Calculated properties

1. HgS3TeZn3 in R3m, rhombohedral: r2SCAN+D4 formation energy from the elements -0.67 eV per atom
2. CCaNi in P42/mmc, tetragonal: r2SCAN formation energy from the elements -0.07 eV per atom
3. SrZrO3 (strontium zirconium oxide) in R-3c, rhombohedral: LDA (remark: doubtful: it includes the strain energy of another functional's geometry) formation energy from the elements -3.70 eV per atom [experiment: SrZrO3 (Pnma): formation enthalpy = -422.6 kcal/mol (298 K)]
4. AsBa4Br5 in Immm, orthorhombic: AM05 formation energy from the elements -2.17 eV per atom